| crystal | system | method | remark | net s spin on the atom (in its PAW sphere) [electrons] | net p spin on the atom (in its PAW sphere) [electrons] | net d spin on the atom (in its PAW sphere) [electrons] |
|---|---|---|---|---|---|---|
| a-InGaZnO4 (low density, 4.75 g/cc) | In atom (neighbours O at 2.08, 2.12, 2.25 and 2.32 Å; nearest metal Ga at 2.95 Å; 1.89 Å from the defect) with the most spin in its sphere at an O vacancy (charge +1; the missing O was bonded to 1 In and 2 Zn; nearest metals In at 1.9 Å, Zn at 2.4 Å, Zn at 2.7 Å, Ga at 3.2 Å and Ga at 3.4 Å) | LAK on r2SCAN geometries | a learned potential made the glass; this form is never the stable one in HSE06 | 0.151 | 0.082 | 0.000 |